PW91 gives Ag3Cu3Sn2 intermetallic [Pm, monoclinic] a DOS near EF (about ±0.2 eV) of 0.290 states/eV per atom.

PBE gives Ni4GeSi3 [R3] (-3.6% biaxial strain in the (0001) plane, other dimensions held) a DOS near EF (about ±0.2 eV) of 0.348 states/eV per atom, an elastic strain energy of 40.58 meV per atom and an average in-plane stress (tensile positive) of -16.57 GPa.

PBE gives AlB2-type vanadium diboride [P6/mmm, hexagonal] ((0001) biaxial strain, ε = -2%) a DOS near EF (about ±0.2 eV) of 0.424 states/eV per atom, a ⟨vF⟩ of 4.817 10⁵ m/s, an elastic strain energy of 15.03 meV per atom and an average in-plane stress (tensile positive) of -15.73 GPa.

r2SCAN gives CeCdCuO4 (cerium cadmium copper oxide) [I4mm, tetragonal] a DOS near EF (about ±0.2 eV) of 0.119 states/eV per atom.